Simulation summary

Task: estimate the optB88-vdW//rev-vdW-DF2 result for the reaction cyclo[CH2CHCHCHCHCH]* → C6H6* + H* on Ru/Si-terminated CsCl-type RuSi(110) (remark: the same calculation in rev-vdW-DF2 missed its lab check).
Answer: E_a from the adsorbed reactant 0.76 eV

Q: What does ωB97M-V//ωB97X-D3(BJ) give for the gas-phase oxidative addition of SiH2Cl2 to Ir(acac)(CO)2 to give IrH(SiHCl2)(acac)(CO)2 (acac: acetylacetonate) (remark: this method missed its lab check on transition metals' reaction enthalpies)?
A: The Δ_rH(298 K) is -62.1 kJ mol⁻¹, the reaction Gibbs free energy (T = 100 °C, p = 1 bar) is -1.7 kJ mol⁻¹, the reaction Gibbs free energy (T = 200 °C, p = 1 bar) is 15.4 kJ mol⁻¹, the reaction Gibbs free energy (T = 300 °C, p = 1 bar) is 32.6 kJ mol⁻¹ and the reaction Gibbs free energy (T = 400 °C, p = 1 bar) is 49.7 kJ mol⁻¹.

Q: What does HSE06 ΔSCF on r²SCAN geometries give for an O-on-Se substitution adjacent to an O-on-Se substitution in 2H-tungsten(IV) selenide (2H polytype, at the measured lattice, charge 0, atom: Se with 3 W at 2.52 to 2.55 Å and 1 O at 3.23 Å, 3.2 Å from the defect) (remark: such values missed their lab check, which had only other elements)?
A: The Se 3d core-level shift (CLS) referenced to the ideal bulk crystal is 0.05 eV.

Q: What does r²SCAN+rVV10//rev-vdW-DF2 give for SiI2CH3(a) → CH3(a) + SiI2(a) at the Si-terminated NbSi2(10-12) surface (remark: the same calculation in rev-vdW-DF2 missed its lab check)?
A: The E_a from the adsorbed reactant is 1.15 eV.

Task: estimate the HSE06 on r²SCAN geometries result for an O atom (bonded to 3 In and 1 Zn at 1.97 to 2.22 Å) in amorphous In-Zn-O with In:Zn = 1:1 (defect-free quenched configuration #3) (remark: such values missed their lab check; a learned potential made the glass).
Answer: electric quadrupole coupling constant C_Q of the O-17 nucleus -1.95 MHz

Q: What does LC-ωPBE-D3(BJ)/SMD//B3LYP-D4 give for the aqueous cleavage of the Si-C bond of Si(OH)2-CH2 in the ring Si(OH)2CH2(SiH2CH2)2 (a cluster model of SiC or SiCO) by F⁻ (3 added explicit waters, c(etchant) = 1 mol/L, along the associative path) (remark: this method missed its lab check)?
A: The largest free energy barrier at 25 °C measured from the reactants or any preceding minimum is 166.9 kJ mol⁻¹ and the lg(k/s⁻¹) per bond from Eyring theory at 25 °C and c(etchant) = 1 mol/L is -16.5.

Q: What does ωB97X-D3(BJ) give for the gas-phase protonolysis TS for SiH3N(CH3)2 + HCOOH → SiH3OCHO + HN(CH3)2 (S = 0 pathway)?
A: The imaginary frequency ν‡ (absolute value) is 724 cm^-1 and the Hirshfeld partial charge summed over the first reactant's atoms is 0.23 e.

Q: What does harmonic transition-state theory on optB88-vdW//rev-vdW-DF2 give for the formation of surface-bound cyclopentadiene (C5H6) and H from adsorbed cyclo[CH2CH2CHCHCH] on the Si termination of NiSi2(111) (remark: the same calculation in rev-vdW-DF2 missed its lab check on barriers; the barrier may be too low, as DFT didn't follow the whole path)?
A: The log10(k_f/s⁻¹) at 200 °C is 3.9, the log10(k_f/s⁻¹) at 300 °C is 5.7, the log10(k_f/s⁻¹) at 400 °C is 7.0 and the base-10 logarithm of the per-site reverse rate constant in s⁻¹ at 300 °C and unit coverages is 6.0.